DFT results

HSE06 predicts that NZr$_{2}$ [P$\bar{3}$m1] (remark: doubtful: it includes the strain energy of another functional's geometry) has a formation energy of -1.30 eV per atom.
HSE06 gives Pd3Cu2Ge [Cmmm] (-3% uniaxial strain along [010]) a calculated band gap of 0.00 eV.
HISS gives ordered HgAs$_{1.25}$P$_{0.75}$ [P1] a volume of 25.3 Å³ per atom.
PBEsol gives PbSe$_{2}$Sn$_{2}$Te [P3m1] a volume of 28.5 Å³ per atom.
MS2 gives Ca2SnF8 [C2/m] (remark: doubtful: it includes the strain energy of another functional's geometry) a formation energy of -3.32 eV per atom.
r2SCAN gives BrCl$_{3}$N$_{4}$Th$_{4}$ [I4mm] a mean electronic relative permittivity of 5.518, a long-wavelength refractive index (mean over directions) of 2.349 and a birefringence (extraordinary less ordinary index) of -0.185.
DD-r²SCANH gives Ba$_{2}$LuO$_{6}$P [Fm$\bar{3}$m] (same cell size and shape as Ba$_{2}$LuSbO$_{6}$) a calculated smallest direct gap of 5.307 eV.
LDA gives Rb2KIrO6 [Fm-3m] a mean electron effective mass of 0.93 electron masses.
LDA gives BeSe$_{2}$Zn [P3m1] ([0001] axis strained uniaxially by -1.5%) a calculated smallest direct gap of 2.120 eV.
PBEsol predicts that Pb4GeS4Se [R3m] (on the lattice of Pb4SnS4Se) has a lowest optical phonon at the zone centre (negative if imaginary) of -51.06 cm⁻¹.
HSE06 predicts that Mg2Cd2TeS3 [Cm] has a bulk modulus of 52 GPa.
r2SCAN gives SnGeSeTe [R3m] (at 0.5 GPa) a lowest optical phonon at the zone centre (negative if imaginary) of 58.47 cm⁻¹, a mean lattice thermal conductivity at 300 K of 2.014 W/(m K), a lattice thermal conductivity across the c axis at 300 K of 2.463 W/(m K), a lattice thermal conductivity along the c axis at 300 K of 1.116 W/(m K) and a mean lattice thermal conductivity at 300 K with a single isotope of each element of 2.044 W/(m K).